DFT results

We ran BEEF-vdW on rhombohedral CsAcSeTe (R3m, No. 160) and found that its hole effective mass (harmonic mean over directions) is 0.607 m0.
We ran GGA-PBEsol on monoclinic Rb6Cl2I3Br (C2, No. 5) and found that its hole effective mass (harmonic mean over directions) is 1.353 m0, its VRH shear modulus G is 6.32 GPa, its VRH-averaged elastic modulus E is 16.24 GPa, its frequency of the highest optical mode at Γ in the computed cell is 117.3 cm-1, its enthalpy of mixing ΔH_mix from the Immm end members Rb3ClBr2 and Rb3ClI2 is 3.127 meV atom⁻¹ and its Poisson's ratio (Voigt–Reuss–Hill average) is 0.285.
We ran SG4 on cubic Na3AgBr3I (Pm-3m, No. 221) (remark: doubtful) and found that its hole effective mass (harmonic mean over directions) is 0.618 m0.
We ran SCAN+rVV10 on rhombohedral NaLaTe2 (R-3m, No. 166) and found that its hole effective mass (harmonic mean over directions) is 0.868 m0.
We ran HSE on orthorhombic Al3NbO7 (Cmcm, No. 63) (remark: doubtful) and found that its hole effective mass (harmonic mean over directions) is 2.081 m0.
We ran GGA-PBEsol on CsCdGaCl6 (P312) (remark: doubtful) and found that its hole effective mass (harmonic mean over directions) is 3.231 m0.
When cubic SrCaSn (F-43m, No. 216) is calculated with OFR2 (remark: doubtful), the hole effective mass (harmonic mean over directions) is 0.557 m0.
When tetragonal InGaAl2Sb4 (P-4m2, No. 115) is calculated with r²SCAN, the hole effective mass (harmonic mean over directions) is 0.128 m0, the VRH shear modulus G is 29.75 GPa, the VRH-averaged elastic modulus E is 74.60 GPa, the C11 is 95.39 GPa and the C12 is 19.12 GPa.
When CaYCuS3 (C2/m) is calculated with SG4, the hole effective mass (harmonic mean over directions) is 0.487 m0.
We ran rVV10 on orthorhombic Br3F (Cmc2_1, No. 36) and found that its hole effective mass (harmonic mean over directions) is 2.073 m0.
When monoclinic CsGeF3 (P2_1/m, No. 11) is calculated with r²SCAN (remark: doubtful: two programs disagree under PBEsol), the hole effective mass (harmonic mean over directions) is 1.883 m0.
When MgAgGaSe3 (Cm) is calculated with GGA-PBEsol (remark: doubtful: the gap is so narrow that the bands may be inverted), the hole effective mass (harmonic mean over directions) is 0.764 m0.
When monoclinic Mg2ZnCdTe4 (Pm, No. 6) is calculated with OFR2, the hole effective mass (harmonic mean over directions) is 0.377 m0 and the enthalpy of mixing ΔH_mix from the Pmn21 end members MgCdTe2 and MgZnTe2 is 3.285 meV atom⁻¹.
When InGaTe5 (Cmc21) is calculated with rVV10 (remark: doubtful), the hole effective mass (harmonic mean over directions) is 0.353 m0.
We ran r²SCAN on hexagonal KCdP (P-6m2, No. 187) and found that its hole effective mass (harmonic mean over directions) is 0.211 m0.
When GeGaAsS (P3m1) is calculated with r2SCAN+D3(BJ), the hole effective mass (harmonic mean over directions) is 0.358 m0.
We ran LDA on tetragonal ordered Ba0.25Ca0.75O (P4/mmm, No. 123) and found that its hole effective mass (harmonic mean over directions) is 0.715 m0, its VRH shear modulus G is 60.56 GPa, its VRH-averaged elastic modulus E is 152.7 GPa, its C11 is 187.7 GPa and its C12 is 76.93 GPa.
When orthorhombic BaSrSnO4 (Cmcm, No. 63) is calculated with TASK (remark: doubtful), the hole effective mass (harmonic mean over directions) is 1.584 m0.
We ran LMBJ on trigonal Sr3SSe2 (P-3m1, No. 164) and found that its hole effective mass (harmonic mean over directions) is 0.639 m0.
When Na3Ag2F4Br (Cm) is calculated with GGA-PBEsol (remark: doubtful), the hole effective mass (harmonic mean over directions) is 2.551 m0.
When Ca2CdZnSe4 (R3m) is calculated with r2SCAN+D4, the hole effective mass (harmonic mean over directions) is 0.537 m0.
When Ag2MgI4 (P-42m) is calculated with TM, the hole effective mass (harmonic mean over directions) is 0.653 m0.
We ran MGGAC on orthorhombic Ga2AlAs3 (C222_1, No. 20) and found that its hole effective mass (harmonic mean over directions) is 0.245 m0.
When trigonal Al6P2AsSb3 (P3m1, No. 156) is calculated with r²SCAN, the hole effective mass (harmonic mean over directions) is 0.299 m0.
We ran GGA-PBEsol on monoclinic SbGa3Se4TeS (Cm, No. 8) (remark: doubtful) and found that its hole effective mass (harmonic mean over directions) is 1.038 m0.
When Mg2ZnBN3 (P63/mmc) is calculated with optB86b-vdW, the hole effective mass (harmonic mean over directions) is 0.439 m0.
We ran rMGGAC on tetragonal BaYTe2F (P4/mmm, No. 123) and found that its hole effective mass (harmonic mean over directions) is 0.441 m0.
When Mg2ZrTiN4 (P2/m) is calculated with GGA-PBEsol, the hole effective mass (harmonic mean over directions) is 0.441 m0, the VRH shear modulus G is 145.6 GPa, the VRH-averaged elastic modulus E is 350.8 GPa, the Poisson's ratio (Voigt–Reuss–Hill average) is 0.205, the longitudinal wave velocity of the polycrystalline aggregate is 9.032 km/s and the polycrystalline shear wave velocity is 5.502 km/s.
We ran GGA-PBEsol on monoclinic Na2ZnSnSe3S (Cm, No. 8) (remark: doubtful) and found that its hole effective mass (harmonic mean over directions) is 1.025 m0.
We ran GGA-PBEsol on NaScS2 (P-3m1) and found that its hole effective mass (harmonic mean over directions) is 0.464 m0, its VRH shear modulus G is 33.67 GPa, its VRH-averaged elastic modulus E is 83.84 GPa, its C11 is 117.0 GPa and its C12 is 37.22 GPa.
When orthorhombic LaGeN2F (Cmcm, No. 63) is calculated with HSE, the hole effective mass (harmonic mean over directions) is 0.809 m0.
We ran MGGAC on rhombohedral Al4NP2As (R3m, No. 160) and found that its hole effective mass (harmonic mean over directions) is 0.409 m0.